| crystal | space group | case | lab value | method | remark | result |
|---|---|---|---|---|---|---|
| cubic CdSe | F-43m | (110) in-plane biaxial strain of -2% | unstrained CdSe (zincblende, F-43m): band gap 1.7 eV (300 K) | HSE06 | - | calculated smallest direct gap 1.446 eV; energy relative to the unstrained cell 5.686 meV/atom; mean in-plane stress, positive in tension -1.563 GPa |
| ordered Hf0.5Zr0.5Si2C3 | Cm | - | - | HSE06 | - | calculated band gap 1.17 eV |
| LaHgBiO | P4/nmm | - | - | r2SCAN | without LO-TO splitting | highest zone-center phonon frequency 332 cm-1 |
| ordered AlTlS0.5Se1.5 | P3m1 | - | - | WC | - | volume 22.4 Å³/atom |
| GaO | Immm | P = 8 GPa | - | GW (G0W0 from HSE06) | - | calculated band gap 4.39 eV |
| NiAuIn2 | P4/mmm | P = 10 GPa | - | HSE06 | doubtful: it relaxed to a cell whose proportions differ from the given one's by over 8% | lowest optical phonon at the zone centre (negative if imaginary) 78.22 cm⁻¹ |
| SrAuP | P-6m2 | - | - | optB88-vdW | - | volume 23.8 Å³/atom |
| CdBeSe2 | I-42d | - | - | PBEsol | - | hole mass (harmonic mean over directions) 0.354 m_e; shear modulus (Hill average) 29.20 GPa; Young's modulus (Hill average) 76.10 GPa; elastic constant C11 95.74 GPa; elastic constant C12 53.15 GPa |
| Cu | - | - | band gap 0 eV (a metal, no gap) | MN12-L | - | calculated band gap 0.00 eV |
| NiGe3Se2Te2 | Cm | fixed SnGe3Se2Te2 cell | - | r2SCAN | - | lowest optical phonon at the zone centre (negative if imaginary) 33.82 cm⁻¹ |
| ordered KLiSe0.5Te0.5 | P4mm | +1.2% [110] uniaxial strain | - | PET-OMat-S (machine-learned potential) | - | energy relative to the unstrained cell 0.454 meV/atom; uniaxial stress, positive in tension 0.437 GPa |
| K2RbBiF6 | R3 | (11-20) in-plane biaxial strain of +2% | - | r2SCAN | - | lattice constant c 16.52 Å; density 3.839 g/cm³; mean distance to the nearest neighbour 2.386 Å; shortest distance from K to its first shell of neighbours 2.612 Å; longest distance from K to its first shell of neighbours 2.745 Å; strain normal to the (11-20) plane -2.011 % |
| Ag2Hf2NbPO10 | C2 | - | - | PBEsol | doubtful | hole mass (harmonic mean over directions) 4.359 m_e |
| SrMg5 | P6/mmm | - | - | HISS | - | lowest optical phonon at the zone centre (negative if imaginary) 68.80 cm⁻¹ |
| Ta2P3 | P-6m2 | - | - | PET-MAD-S 1.6 (machine-learned potential) | - | lowest optical phonon at the zone centre (negative if imaginary) 114.2 cm⁻¹ |
| BaSrSnO4 | Cmcm | - | - | HSE06 | - | lowest optical phonon at the zone centre (negative if imaginary) -66.34 cm⁻¹ |
| CaMgLaWO6 | Cm | - | - | HSE06 | - | density of states within about 0.2 eV of the Fermi level 0.252 states/eV per atom |
| PtNiSe4 | P2/m | - | - | rVV10 | - | bulk modulus 59 GPa |
| ordered SnS0.25Se0.75 | Pmmm | - | - | r2SCAN | - | density 5.834 g/cm³; mean distance to the nearest neighbour 2.958 Å; lattice constant a 4.206 Å; lattice constant b 5.981 Å; lattice constant c 8.415 Å; mean distance from the Sn site to its 6 nearest neighbours 2.980 Å |
| Na2AuBr | Fm-3m | - | - | r2SCAN | - | formation energy -0.91 eV/atom |
| ordered Hg0.5Zn0.5S0.25Te0.75 | Pm | - | - | r2SCAN | - | formation energy -0.36 eV/atom |
| TiNbWAl | P4mm | P = 7.5 GPa | - | r2SCAN | - | lowest optical phonon at the zone centre (negative if imaginary) 163.7 cm⁻¹ |
| Ca2Au3Ga | Pmm2 | - | - | HSE06 | without LO-TO splitting | highest zone-center phonon frequency 208 cm-1 |
| Sr2HfS4 | Pbam | +1% [010] uniaxial strain | - | r2SCAN | - | energy relative to the unstrained cell 0.371 meV/atom; uniaxial stress, positive in tension 0.467 GPa |
| ordered Ba0.5Sr0.5O | Pmma | - | - | r2SCAN | doubtful: two programs disagree under PBEsol | energy of mixing from BaO and SrO in the P63/mmc structure 41.89 meV/atom |
| AgAs2F12 | P-1 | - | - | rVV10 | - | bulk modulus 19 GPa |
| Sn2PtS4Se2 | C2/m | +1% biaxial strain in the (100) plane, other dimensions held | - | r²SCAN+D3(BJ) | - | energy relative to the unstrained cell 1.777 meV/atom; mean in-plane stress, positive in tension 1.220 GPa |
| TiNb5 | Cmmm | P = 7.5 GPa | - | HSE06 | - | lowest optical phonon at the zone centre (negative if imaginary) 55.01 cm⁻¹ |
| LiMoOsAl | F-43m | - | - | MS0 | - | volume 13.6 Å³/atom |
| ordered AgIn0.5Ga0.5S2 | I-42m | - | - | r2SCAN | doubtful: two programs disagree under PBEsol | lattice thermal conductivity along the c axis at 300 K 0.783 W/(m K) |
| ordered GaP0.25As0.25Sb0.5 | Amm2 | - | - | r2SCAN | - | lattice constant a 4.132 Å; lattice constant b 8.265 Å; lattice constant c 11.71 Å; density 5.217 g/cm³; mean distance to the nearest neighbour 2.482 Å |
| Hf2CrN3 | Immm | +1.5% (001) biaxial strain, out-of-plane dimension fixed | - | PBEsol+DMFT | - | largest lasting moment of a d shell in the paramagnet 2.584 μB; largest instantaneous moment of a d shell 2.955 μB |